DFT results

At the r2SCAN level, a random alloy of SnO1.881S0.119 (space group P42/mnm) shows a volume of 12.6 Å³ per atom. According to HSE06, orthorhombic SrSnO₃ (100) (space group Pnma, No. 62) (terminated by O over SrSnO, from the bulk band edges) has an electron affinity of 4.05 eV. According to HSE06, SmBS₃ (100) (space group Pna2₁, No. 33) (terminated by half a layer of S over Sm, B, S, S, S, S, B, Sm and 2 S, from the bulk band edges) (remark: 4f levels left out) has an ionization potential of 6.59 eV. According to r2SCAN with HSE06 band edges, interstitial O in Bi2Ti2O7 (space group C2/m) (in the growth that favours it most) (remark: further charges may be stable) has a formation energy with Fermi level in mid gap of -0.41 eV.